First-principles data

Q: What does r²SCAN+rVV10 give for bismuth(0001) deposited on calcium oxide (110) (remark: this method failed a lab check: a work of adhesion's change between two substrates)?
A: The contact angle is 33 degrees.

Task: estimate the r²SCAN+rVV10 result for Bi(0001) on Al2O3(0001) (corundum structure) (remark: this method failed a lab check: a work of adhesion's change between two substrates).
Answer: contact angle 78 degrees

Q: What does r²SCAN+rVV10 give for bismuth(0001) deposited on calcium fluoride (111) (remark: this method failed a lab check: a work of adhesion's change between two substrates)?
A: The contact angle is 97 degrees.